Calculated properties

a mean-field microkinetic model on r2SCAN+rVV10//rev-vdW-DF2 (worse than guessing on published processes) gives MoI4-then-SiH2I2 thermal ALD of MoSi2 on Mo/Si-terminated tetragonal MoSi2 (110) (doses: 10 Pa for 2 s then 100 Pa for 10 s, with 5 s purges) (remark: this model missed its lab check; growth from the precursor alone may be false; some by-products' volatility is assumed; no growth of MoSi2; that may be false, as this functional puts deposition too far uphill) a net number of Mo atoms deposited per unit area per cycle at 100 °C of 0.00 atoms/nm², a net number of Si atoms deposited per unit area per cycle at 100 °C of 0.00 atoms/nm², a net number of Mo atoms deposited per unit area per cycle at 200 °C of 0.00 atoms/nm², a net number of Si atoms deposited per unit area per cycle at 200 °C of 0.00 atoms/nm², a net number of Mo atoms deposited per unit area per cycle at 300 °C of 0.00 atoms/nm² and a net number of Si atoms deposited per unit area per cycle at 300 °C of 0.00 atoms/nm². a mean-field microkinetic model on r2SCAN+rVV10//rev-vdW-DF2 (worse than guessing on published processes) predicts that thermal MoCp2Cl2/H2 ALD of Mo on Mo(110) (doses: 10 Pa for 2 s then 100 Pa for 10 s, with 5 s purges) (remark: this model missed its lab check; the precursor already loosens a ligand as it lands; the model has no sink for the precursor's carbon, so any that stays limits growth; no growth of Mo, with solid MoC favoured; that may be false, as this functional puts deposition too far uphill) has a net number of Mo atoms deposited per unit area per cycle at 200 °C of 0.00 atoms/nm², a net number of Mo atoms deposited per unit area per cycle at 300 °C of 0.00 atoms/nm² and a net number of Mo atoms deposited per unit area per cycle at 400 °C of 0.015 atoms/nm².